r2SCAN+U+rVV10 predicts that PbNi2Re2TeO14 in P3, trigonal has an energetic preference for ferromagnetism over the lowest-lying alternative ordering of -2 meV per magnetic atom. r2SCAN+U predicts that orthorhombic ferric molybdate has an energetic preference for ferromagnetism over the lowest-lying alternative ordering of -7 meV per magnetic atom. r²SCAN gives Dy6Ni16Al7 in Fm-3m (remark: 4f moments left out) an energetic preference for ferromagnetism over the lowest-lying alternative ordering of 9 meV per magnetic atom. r²SCAN gives V13O16 in I-43m, cubic an energetic preference for ferromagnetism over the lowest-lying alternative ordering of -222 meV per magnetic atom. r²SCAN gives CeTbSe3 in R3c (remark: 4f moments left out) an energetic preference for ferromagnetism over the lowest-lying alternative ordering of -1 meV per magnetic atom. r²SCAN gives Li8MgNi in P4mm, tetragonal (remark: the magnetic order is undecided) an energetic preference for ferromagnetism over the lowest-lying alternative ordering of 2 meV per magnetic atom. r²SCAN gives FeRuP in P-62m, hexagonal an energetic preference for ferromagnetism over the lowest-lying alternative ordering of 12 meV per magnetic atom. r2SCAN+U gives ZnFe7O12 in P-1, triclinic an energetic preference for ferromagnetism over the lowest-lying alternative ordering of -199 meV per magnetic atom. r2SCAN+rVV10 predicts that RbSr5Cr8P8 in P4/mmm, tetragonal has an energetic preference for ferromagnetism over the lowest-lying alternative ordering of -184 meV per magnetic atom. r²SCAN gives Nb2Co3Ge in P63/mmc an energetic preference for ferromagnetism over the lowest-lying alternative ordering of 44 meV per magnetic atom. r²SCAN predicts that Ti2CuHg in P4mm, tetragonal has an energetic preference for ferromagnetism over the lowest-lying alternative ordering of -10 meV per magnetic atom. r2SCAN+U gives SmAg7Mn7InF48 in P1, triclinic (remark: 4f moments left out) an energetic preference for ferromagnetism over the lowest-lying alternative ordering of -11.5 meV per magnetic atom.